Simulation summary

With CHGNet 0.3.0 (machine-learned potential), we obtain for Rb2NbVO2I8 [P-1] (remark: doubtful: it includes the strain energy of another functional's geometry) a mixing enthalpy with respect to C2/m RbVOI₄ and C2/m RbNbOI₄ of -14.43 meV/atom.